PBEsol on rescaled r2SCAN geometries predicts that a free-standing 1.88 nm thick (101) film of Os2Al3 (I4/mmm) (31 atomic layers, both faces Al-terminated and cut 0.59 Å above the next Al layer) (remark: not checked against measurements) has an excess energy with respect to bulk at 0 K with metallic aluminum as the reference for surplus atoms of 0.172 eV per atom and an E<sub>excess</sub>/A<sub>nominal</sub> at 0 K (surplus atoms vs. metallic Al) of 1.90 J m-2.